Simulation summary

compound	system	method	remark	result
Ru(0001) with 1 ML of H in fcc hollow sites	reaction aniline → NHPh* + H* (by N-H scission), surface cell area 1.01 nm²	RPBE//r²SCAN+rVV10	not checked against measurements	energy of the adsorbed products relative to the separated reactants 2.40 eV
c-[C(CHCH₂)CHCH(O)CHCHCH]* + O* → c-[C(CCH₂)CHCH(O)CHCHCH]* + OH* on Mo(111)	-	rev-vdW-DF2	not checked against measurements	ΔE_r (each adsorbed species calculated separately) 0.69 eV
SiOCH, modeled as methylated amorphous SiO₂ with 2.8 Si-CH₃ and 1.4 OH per nm²	reaction O-H* + Ru(C6H6)(chd) → O-Ru(C6H6)(chd·H)* (Ru(C6H6)(chd) = (benzene)(1,3-cyclohexadiene)ruthenium), surface cell area 1.45 nm²	optB88-vdW//r²SCAN+rVV10	not checked against measurements; one patch of a glass that a learned potential made; the slab may have a lower form	energy of the adsorbed products relative to the separated reactants -0.96 eV
CH₃* → CH₂* + H* on the Si-terminated (101̄1) surface of hexagonal MoSi₂	-	optB88-vdW//rev-vdW-DF2	not checked against measurements	ΔE_r (each adsorbed species calculated separately) -0.03 eV
amorphous Al2O3 with 7.2 OH per nm²	reaction PH3 → PH2* + H* (with the H going to the surface's O), 1.11 nm² cell	ωB97M-V//r²SCAN+rVV10	not checked against measurements; one patch of a glass that a learned potential made; other bonds change too; the slab has a lower form	energy of the adsorbed products relative to the separated reactants 0.06 eV
c-[CCHCH(O)CHCH]* + O* → c-[CCCH(O)CHCH]* + OH* on Ir(211)	-	optB88-vdW//rev-vdW-DF2	not checked against measurements	ΔE_r (each adsorbed species calculated separately) 0.12 eV
Mo((CH₃)₃CN)* → Mo* + (CH₃)₃CN* on the Si-terminated Mo₃Si(110) surface	-	r²SCAN+rVV10//rev-vdW-DF2	this method puts whole depositions too far uphill	ΔE_r (each adsorbed species calculated separately) 0.60 eV
AlH(N(CH₃)₃)* → Al(N(CH₃)₃)* + H* on the Al/Rh-terminated RhAl(110) surface	-	rev-vdW-DF2	this method puts whole depositions too far uphill	ΔE_r (each adsorbed species calculated separately) -0.22 eV
reaction AlH2(Cp)* → AlH2* + (Cp)* on Al/Sc-terminated Al3Sc(111)	-	rev-vdW-DF2	this method puts whole depositions too far uphill	ΔE_r (each adsorbed species calculated separately) -0.98 eV
otherwise H-saturated Si(001)-2×1 with in-plane strain ε∥ = −1.5%	reaction Cl* + H* → HCl(g) (recombinative desorption) with one atom from each of two neighbouring top atoms that aren't dimerised (SiH-Cl and SiH-H), 2.29 nm² supercell	ωB97M-V//r²SCAN+rVV10 with a CCSD(T) cluster correction	not checked against measurements	net reaction energy to the desorbed, separated products 0.89 eV; reaction energy ΔE before by-product desorption, products adsorbed 0.75 eV; energy cost of desorbing the gaseous product from the surface 0.14 eV
bare (100) face of TiN	reaction [C4H10N]* + MoCl5 → Cl* + [C4H10N]MoCl4 at a full inhibitor layer of butylamine (bound by BuNH2 → C4H10N* + ½ H2; 5.6 per nm²), surface cell area 1.78 nm²	r²SCAN+rVV10	not checked against measurements; in the adsorbed product the ligand only bridges to the surface	energy of the adsorbed products relative to the separated reactants -1.97 eV
reaction RhO(MeCp)* → RhO* + (MeCp)* on Rh(111)	-	rev-vdW-DF2	this method puts whole depositions too far uphill	ΔE_r (each adsorbed species calculated separately) 0.19 eV